First-principles data

| Crystal | Symmetry | Theory | Remark | Highest optical phonon frequency at Γ [cm^-1] |
|---|---|---|---|---|
| ZrSc₃ | P4/mmm | LDA | without LO-TO splitting | 191 |